Calculated properties

r2SCAN on r2SCAN+rVV10 geometries run on β-Si3N4(0001) with 6.0 NH2 and 6.0 NH per nm², N atom (in C4H12HfN2; bonded to 2 C and Hf; one of 2 alike) of the adsorbed product of the step N-H* + N-Hf(NMe2)3* → (N)2Hf(NMe2)2* + HNMe2 (earlier: Hf(NMe2)4 binds at N-H and loses NMe2 as HNMe2), coverage 0.67 per nm² (remark: the product may have lower forms) finished: Q_Bader of N (ground state) = -1.31 e, Bader charge of N with the core hole (hole charge included) = -1.20 e, gain in QTAIM electron population of the adsorbate due to the core hole (exaggerates the charge transfer) = 0.19, highest minus lowest initial-state N 1s core-level shift (CLS) among like atoms = 0.18 eV